Simulation summary

DFT (r2SCAN) gives Y at the Σ13 (320)[001] symmetric tilt grain boundary in fcc Cu (substituting on the most compressed Cu site, one solute atom per 0.69 nm²) (remark: this method missed its lab check) a segregation energy ΔE_seg from a bulk Cu substitutional site (negative if bound) of -0.34 eV.